First-principles data

LC-ωPBE run on Si DB with Si_2O backbonding near the interface of HfO2/SiO2/Si(001), 0.6 Å into the Si from interface 1, the upper (001) face of Si against SiO2, total charge 0, reaction: Si• + HF → Si-F + H (remark: one path at one site in one model; not checked against measurements) finished: reaction energy from isolated reactants to isolated products = -0.19 eV
HISS run on a Ge dangling bond (backed by three Ge) near the interface of Al2O3 on Ge(001), 0.6 Å into the Ge from interface 2, the lower (001) face of Ge against Al2O3, total charge 0, reaction: Ge• + H2 → Ge-H + H (remark: one path at one site in one model; an end point may not be fully relaxed; not checked against measurements) finished: reaction energy from isolated reactants to isolated products = 1.43 eV
LC-ωPBE run on a Si dangling bond (backed by three O) near the interface of SiO2 on Si(001) (model 3), 3.6 Å into the amorphous SiO2 from interface 2, total charge 0, reaction: Si• + HF → Si-F + H (remark: one path at one site in one model; not checked against measurements) finished: reaction energy from isolated reactants to isolated products = -1.07 eV
HSE06 run on dangling bond on an As atom bonded to two Ga and one As, near the interface of Al2O3 deposited on the As-terminated GaAs(001) surface, 1.6 Å into the GaAs from interface 2, the lower As-terminated (001) face of GaAs against Al2O3, total charge 0, reaction: As-H + HF → As-F + H2 (remark: one path at one site in one model; an end point may not be fully relaxed; not checked against measurements) finished: reaction energy from isolated reactants to isolated products = -0.04 eV
RPBE run on SiO2 on Si0.75Ge0.25(001) strained to Si, Si dangling bond (backed by two Si and one Ge, a centre of the Pb family) near the interface, 0.9 Å into the Si0.75Ge0.25 from interface 1, total charge 0, reaction: Si• + HF → Si-F + H (remark: one path at one site in one model; not checked against measurements) finished: reaction energy from isolated reactants to isolated products = 0.56 eV
HISS run on threefold-coordinated Si atom with one dangling bond and three C neighbours, near the interface between Al2O3 and 4H-SiC(0001), 0.8 Å into the 4H-SiC from interface 1, the Si face, (0001), of 4H-SiC against Al2O3, total charge 0, reaction: Si• + HCl → Si-Cl + H (remark: one path at one site in one model; not checked against measurements) finished: reaction energy from isolated reactants to isolated products = 0.15 eV
r2SCAN+rVV10 run on threefold-coordinated N with a dangling bond (bonded to two Si and one Ga) near Si3N4/Al0.25Ga0.75N interfaces on polar Al0.25Ga0.75N faces, 1.1 Å into the amorphous Si3N4 from interface 1, the metal face, (0001), of Al0.25Ga0.75N against Si3N4, total charge 0, reaction: N• + H2 → N-H + H (remark: one path at one site in one model; not checked against measurements) finished: reaction energy from isolated reactants to isolated products = 0.60 eV
r2SCAN run on near-interface Ge dangling bond backed by three Ge, GeO2 on Ge(110), 0.9 Å into the Ge from interface 1, total charge 0, reaction: Ge• + H2 → Ge-H + H (remark: one path at one site in one model; may include a change elsewhere in the stack; not checked against measurements) finished: reaction energy from isolated reactants to isolated products = 1.54 eV